Computed values

HSE06 predicts that interstitial-type O defect near the boundary of non-crystalline HfO2 on non-crystalline In2O3 (a-In2O3, 2.9 Å from interface 2, bonding 1 Hf + 2 In (charge +1) / 4 In (charge -2)) (remark: one site in one model; a metastable level; the glass itself may hold the carrier; not converged with the cell's size; its depth differs with its charge; this method missed its lab check) has a transition level above valence band of amorphous In2O3 (-1/-2) of 1.39 eV, a transition level below conduction band of amorphous In2O3 (-1/-2) of 0.64 eV, a transition level above valence band of amorphous HfO2 (-1/-2) of 1.41 eV and a transition level below conduction band of amorphous HfO2 (-1/-2) of 4.14 eV.